Calculations on the Si(NH2)F2-NH2 + H3O⁺ acid hydrolysis reaction in water (Si–N cleavage, silicon nitride cluster model) (3 further explicit waters, etchant at 1 mol/L, associative path) with ωB97M-V/C-PCM//B3LYP-D4 (remark: this method missed its lab check) yield a free energy of the fourth transition state (forming the Si–O bond) with respect to the isolated reactants at 25 °C of -51.1 kJ mol⁻¹, a Gibbs energy change from the separated reactants to the fifth intermediate (adduct) at 25 °C of -79.7 kJ mol⁻¹, a Gibbs energy of the fifth transition state relative to the separated reactants (Si-N breaks and H transfer, 25 °C) of -12.3 kJ/mol and a G(product complex) − G(separated reactants) at 25 °C of -123.2 kJ mol⁻¹.
Calculations on a Si atom (in SiH3; bonded to 3 H, and to Si and Ti of the surface) of reacted Si2H6 (split into 2 × SiH3 (on Si and Ti)) on TiSi2(001) (Strukturbericht C54, clean surface) (coverage 0.64 per nm²) with r²SCAN on r²SCAN+rVV10 geometries (remark: the thin slab distorts; the surface is metastable, as it has a lower form; other products may be lower) yield a ground-state partial charge on Si from Bader analysis of 1.62 e, a final-state partial charge on Si from Bader analysis, including the charge of the core hole of 0.67 e and an increase in the adsorbate's Bader electron population with the core hole (an overestimate of the charge transfer) of 1.00.
With r²SCAN ΔSCF on r²SCAN+rVV10 geometries, we obtain for a Cl atom (in AlCl2; bonded to Al; Cl-Al 2.13 Å) of reacted AlCl3 (split into AlCl2F (with F from the slab, on F) and Cl (on Si)) on F–Si(100)(2×1) with one Si–F bond per dimer atom (coverage 0.85 per nm²) (remark: not checked against measurements; other products may be lower) a Cl 2p3/2 binding energy shift relative to Cl bonded to Al in gas-phase AlCl3 of -1.54 eV, a Cl 2p3/2 BE shift, initial-state part (reference: Cl bonded to Al in gas-phase AlCl3) of 0.33 eV and a final-state term of ΔBE(Cl 2p3/2) vs. gas-phase AlCl3 (reference Cl bonded to Al) of -1.87 eV.
Calculations on the gas-phase reaction Zn(acac)2(NH3) → Zn(acac)2 + NH3 (acac: acetylacetonato) with ωB97M-V//PBE0-D3(BJ) (remark: not checked against measurements) yield a bond-breaking enthalpy at 298 K of 34.1 kJ mol⁻¹, a free energy change ΔG for the reaction at 298 K, 1 bar of 2 kJ mol⁻¹, a free energy change ΔG for the reaction at 500 K, 1 bar of -22 kJ mol⁻¹ and a free energy change ΔG for the reaction at 700 K, 1 bar of -46 kJ mol⁻¹.
With harmonic transition-state theory on r²SCAN+rVV10//rev-vdW-DF2, we obtain for the reaction CH2C(C)CH* → CH2CC* + CH* on Ru(0001) precovered with 3.9 CN per nm² (1.02 nm² cell) (remark: the same calculation in rev-vdW-DF2 missed its lab check on clean surfaces' barriers; the layer rearranges into a higher form than its reference, and a lower one may exist) a log10 of the reverse rate constant in s⁻¹ at 300 °C, per site at unit coverages of 2.5.
With r2SCAN, we obtain for substitutional N at the O site in a-InGaZnO with In:Ga:Zn = 2:1:2 (mean over sites) (remark: a learned potential made the glass; not checked against measurements, and a related check on crystals missed) an energy of the oxygen vacancy filling reaction with half a molecule of N2 (defect charge 0 unfilled and -1 filled, Fermi level at the conduction band minimum, negative if favoured) of 0.42 eV and an energy of the oxygen vacancy filling reaction with half a molecule of N2 (defect charge +2 unfilled and -1 filled, Fermi level at the conduction band minimum, negative if favoured) of 0.94 eV.
With PBE0-D3(BJ)//ωB97X-D3(BJ), we obtain for the gas-phase EI fragmentation pathway ClO3 + e⁻ → ClO2 + O⁺ + 2e⁻ (remark: not checked against measurements) a 0 K thermochemical threshold energy of 15.47 eV.
Calculations on the H interstitial next to an O interstitial (H_i–O_i) in HfZrO4 (hafnium zirconate) in #7 (an ordered alloy, in its lowest form at each charge) with r2SCAN (remark: not checked against measurements) yield a (+1/−1) thermodynamic transition level above the valence band edge of 1.14 eV, a pressure coefficient of the (+1/-1) charge transition level with respect to the valence band edge of 5 meV/GPa and a shift per unit pressure of the (+1/-1) trap depth measured from the conduction band edge, EC − ET of 8 meV/GPa.
Calculations on Re at the Mg position (Re_Mg) in B1 magnesium monoxide with r²SCAN with HSE06 band edges (remark: the carriers may be the host's own; a charge may not be stable) yield an upper limit of the stable charge-state range of 4 e.
Calculations on F on O's site next to Mg on Zn's site in InGaZnO4 in P2/m (Ga and Zn ordered in rows, charge +1, on the O site with 1 Zn at 1.98 Å and 3 In at 2.15 to 2.17 Å, atom: O with 2 Ga at 1.89 Å, 1 Mg at 1.95 Å and 1 Zn at 2.40 Å, 2.0 Å from the defect) with PBEsol ΔSCF on r²SCAN geometries (remark: such values missed their lab check) yield an O 1s XPS chemical shift vs. the equivalent site in the defect-free crystal of 0.20 eV and an O 1s core-level shift with respect to the site-averaged pristine bulk value of 0.46 eV.
Calculations on the aqueous oxidation of the Si-Si bond of SiH-Si at a corner of a ten-atom cage cut from silicon and capped with H, as on a (111) face (a cluster model of silicon) by peracetic acid (3 further explicit waters, etchant at 1 mol/L, one-step oxidation) with LC-ωPBE-D3(BJ)/SMD//B3LYP-D4 (remark: this method missed its lab check) yield a Δ‡G at 25 °C (greatest increase from the reactants or any preceding local minimum) of 142.5 kJ mol⁻¹ and a log10 of the Eyring rate constant per bond (s⁻¹) at 25 °C and 1 M etchant of -12.2.
Calculations on an adlayer of iPr-amd on Al/Co-terminated CoAl(110) (1.6 nm² cell, iPr-amd: N,N'-diisopropylacetamidinate) with rev-vdW-DF2 (remark: not checked against measurements; the program warned about an electronic state) yield a ΔEf per adsorbate at θ = 0.6 nm⁻² (ref. CH4(g), NH3(g), H2(g)) of 5.13 eV.
Calculations on the aqueous equilibrium [IrCl2(H2O)4]⁺ + Cl⁻ ⇌ [IrCl3(H2O)3] + H2O with r²SCAN-D4/SMD//B3LYP-D4 with 12 explicit outer waters (remark: the same calculation in ωB97M-V/SMD missed its lab check; the method's mean absolute error on like measurements is 1.9 log units) yield a log10 of the complex formation constant at 25 °C of 2.6.
With LAK on r²SCAN geometries, we obtain for a Ga atom (bonded to 4 O and 1 H; to 4 O without the defect; 2.04 Å from the defect) at interstitial H (charge -1; as H on metal; nearest metals Ga at 1.5 Å, Ga at 2.0 Å, Ga at 3.2 Å, Zn at 3.3 Å and Ga at 3.6 Å) in amorphous ternary oxide containing gallium and zinc in a mole ratio of 5 to 1 (remark: such values missed their lab check; a learned potential made the glass; usually not the lowest form at this charge; includes a lasting rearrangement of the glass) a ⁷¹Ga quadrupolar coupling constant C_Q of -19.7 MHz.
Calculations on the reaction Mo((CH3)3CN)2(N(CH3)2)2* → Mo((CH3)3CN)(N(CH3)2)2* + (CH3)3CN* on Mo(111) with RPBE//rev-vdW-DF2 (remark: this method puts whole depositions too far uphill) yield a ΔE_rxn (species adsorbed separately) of -2.60 eV.
Calculations on an ordered monolayer of the thiol C11H25NS (R-SH → RS* + ½ H2, R = 11-aminoundecyl) on bare Au(111) (4.58 molecules per nm², 1 per cell) with optB88-vdW on rev-vdW-DF2 geometries (remark: not checked against measurements; without the metal adatoms that real thiolates bind; without the herringbone reconstruction) yield a grafting energy per molecule from the vapour onto the ungrafted surface (favourable when negative) of -1.91 eV.
Calculations on an O vacancy with 2 N in place of 2 O beside it near the interface of amorphous Al2O3 on amorphous InGaZnO4 (0.6 Å into the amorphous Al2O3 from interface 1) with HSE06 (remark: one site in one model; this method missed its lab check) yield a 14N isotropic hyperfine interaction at the main spin-bearing atom, charge state +1 of 31.6 MHz.
With ωB97M-V//ωB97X-D3(BJ), we obtain for gaseous MoCl (name: molybdenum monochloride) (remark: a ground state's spin is unsure) a Mo 5s weight in the excess-electron MO of the relaxed anion of 45 %, a Mo 4d weight in the excess-electron MO of the relaxed anion of 22 %, a Cl 3p weight in the excess-electron MO of the relaxed anion of 10 %, a proportion of the added electron's orbital lying outside the occupied shells of the free atoms at the optimized anion geometry of 20 % and a √⟨r²⟩ of the excess-electron orbital at the anion's equilibrium structure of 2.3 angstrom.
Calculations on the gas-phase dissociative ionization e⁻ + SnHBr2 → SnBr2⁺ + H + 2 e⁻ with ωB97M-V//ωB97X-D3(BJ) (remark: not checked against measurements) yield a 0 K thermochemical threshold energy of 10.60 eV.
With HSE06 on r²SCAN+rVV10 geometries, we obtain for polar o-HfO2 co-doped on the cation sublattice with Lu (3.12%) and Nb (3.12%) (stress-free, one quasi-random Hf30LuNbO64 cell, lowest unconstrained path found for polarization reversal in 32 formula units) (remark: not checked against measurements) a transition-state energy for polarization switching, relative to the initial polar state of 68.7 meV per formula unit.
Calculations on the H interstitial (H_i) in wurtzite gallium mononitride (charge 0, spin 1/2, about C3v symmetry, nucleus: Ga with 4 N at 1.94 to 1.95 Å, 4.06 Å from the atom with the most spin, mean of 3 alike) with r²SCAN on HSE06 geometries (remark: this charge is never the stable one; the isotropic part lacks core polarization; in a test radical the isotropic part was over 25% off the all-electron value) yield an isotropic hyperfine parameter a(⁶⁹Ga) of 91.2 MHz and a ⁶⁹Ga anisotropic hyperfine parameter b (A∥ = a + 2b) of 7.06 MHz.
Calculations on Ru(tmm)(CO)2 + NH3 → RuH(NH2)(tmm)(CO)2 (oxidative addition, gas phase) (tmm: trimethylenemethane) with transition-state theory with Eckart tunneling on PBE0-D3(BJ)//ωB97X-D3(BJ) (remark: the same calculation in ωB97M-V missed its lab check on rates; may be far slower at low pressure; the pair may be trapped as a complex) yield a log10 k at 100 °C (high-pressure limit, k in cm³ molecule⁻¹ s⁻¹) of -26.8, a log10 k at 200 °C (high-pressure limit, k in cm³ molecule⁻¹ s⁻¹) of -24.0, a log10 k at 300 °C (high-pressure limit, k in cm³ molecule⁻¹ s⁻¹) of -22.1 and a log10 k at 400 °C (high-pressure limit, k in cm³ molecule⁻¹ s⁻¹) of -20.8.
Calculations on an isolated Xe⁰–Pt⁰ atom pair (lowest electronic state found, spin-unrestricted) with scalar-relativistic r²SCAN yield an expectation value of the S² operator with the atoms 0.4 Å apart of 2.01, an expectation value of the S² operator with the atoms 0.45 Å apart of 2.00, an expectation value of the S² operator with the atoms 0.5 Å apart of 2.01, an expectation value of the S² operator with the atoms 0.6 Å apart of 2.04, an expectation value of the S² operator with the atoms 0.7 Å apart of 1.01 and an expectation value of the S² operator with the atoms 0.8 Å apart of 2.00.
With PBEsol (partly with r²SCAN force constants) + T-matrix, we obtain for Ba on Ga's site in zinc-blende GaAs in F-43m (charge -1, Ba relaxed off the site) (remark: not checked against measurements; the defect's scattering is probably a little low; a weak resonance can come from the cell's size; from a small supercell, whose images affect the defect strongly; rough, as an atom is too loosely held to be harmonic) a resonance frequency for phonon scattering of 0.45 THz.